We ran r²SCAN+rVV10 on a free-standing (111) slab of polar orthorhombic (Pca21) ZrO2 with 6 cation layers (polar axis ∥ c, per 1×2 cell of 92 Å²: 2 OH⁻ on the positive face, 2 H⁺ on the negative face, 2 Al-for-Zr substitutions, 1 O vacancy, with Al in the surface cation layer at the negative end of the polarization) (remark: not checked against measurements; includes a lasting rearrangement of the host) and found that its mean effective coordination number (ECoN) of Al is 4.4, its mean Al bond distance is 1.836 Å, its mean Al Bader charge is 2.49 e, its Al–Al nearest-neighbour separation is 3.07 Å, its distance from the O vacancy to the nearest Al atom is 2.54 Å and its bond-vector change averaged over bonds far from the dopants is 0.00 Å.